Calculated properties

Crystal & Symmetry & System & Theory & Remark & Result \\
\hline
baddeleyite-type HfO$_{2}$ & - & vacancy-F pair (Vac$_\text{Hf}$–F$_\text{O}$) & r²SCAN & - & lowest total energy found for defects 4.87 Å apart minus that of the nearest pair in the -3 charge state 1.06 eV; lowest total energy found for defects 4.98 Å apart minus that of the nearest pair in the -3 charge state 1.12 eV \\
monoclinic ZrO$_{2}$ & - & Ge-Ga pair (Ge$_\text{Zr}$–Ga$_\text{Zr}$) & r²SCAN & - & lowest total energy found for defects 4.56 Å apart minus that of the nearest pair in the -1 charge state 0.24 eV \\
InP & - & Be-Be pair (Be$_\text{In}$–Be$_\text{In}$) & r²SCAN & - & lowest total energy found for defects 5.91 Å apart minus that of the nearest pair in the -2 charge state -0.18 eV \\
GaN & - & Cd-C pair (Cd$_\text{Ga}$–C$_\text{Ga}$) & r²SCAN & - & lowest total energy found for defects 4.5 Å apart minus that of the nearest pair in the 0 charge state 0.72 eV \\
4H-SiC & - & Cl-Al pair (Cl$_\text{C}$–Al$_\text{Si}$) & r²SCAN & - & lowest total energy found for defects 3.15 Å apart minus that of the nearest pair in the +2 charge state 0.50 eV; lowest total energy found for defects 3.61 Å apart minus that of the nearest pair in the +2 charge state 0.81 eV; lowest total energy found for defects 4.4 Å apart minus that of the nearest pair in the +2 charge state 0.94 eV \\
wurtzite AlN & P63mc & Hf on Al's site next to Mg on Al's site & r²SCAN & - & lowest total energy found for defects 4.37 Å apart minus that of the nearest pair in the 0 charge state 0.19 eV \\
wurtzite ZnO & P63mc & In on Zn's site next to a vacancy of O & r²SCAN & - & lowest total energy found for defects 3.23 Å apart minus that of the nearest pair in the +3 charge state -0.41 eV; lowest total energy found for defects 3.79 Å apart minus that of the nearest pair in the +3 charge state -0.57 eV; lowest total energy found for defects 4.57 Å apart minus that of the nearest pair in the +3 charge state -0.57 eV \\
c-BN & - & vacancy-Be pair (Vac$_\text{B}$–Be$_\text{B}$) & r²SCAN & Be_B–v_B(-4) may not be converged; Be_B–v_B can rearrange into a lower defect & lowest total energy found for defects 3.61 Å apart minus that of the nearest pair in the -4 charge state -0.73 eV \\
GaAs & - & Te-Si pair (Te$_\text{As}$–Si$_\text{Ga}$) & r²SCAN & - & lowest total energy found for defects 4.7 Å apart minus that of the nearest pair in the +2 charge state -0.24 eV \\
GaP & - & S-N pair (S$_\text{P}$–N$_\text{P}$) & r²SCAN & - & lowest total energy found for defects 5.45 Å apart minus that of the nearest pair in the +1 charge state -0.01 eV \\
β-Ga$_{2}$O$_{3}$ & - & S-S pair (S$_\text{O}$–S$_\text{O}$) & r²SCAN & - & lowest total energy found for defects 3.92 Å apart minus that of the nearest pair in the 0 charge state -0.06 eV \\
Ge & - & Ga-Bi pair (Ga$_\text{Ge}$–Bi$_\text{Ge}$) & r²SCAN & - & lowest total energy found for defects 4.01 Å apart minus that of the nearest pair in the 0 charge state 0.18 eV; lowest total energy found for defects 4.71 Å apart minus that of the nearest pair in the 0 charge state 0.21 eV; lowest total energy found for defects 5.68 Å apart minus that of the nearest pair in the 0 charge state 0.24 eV \\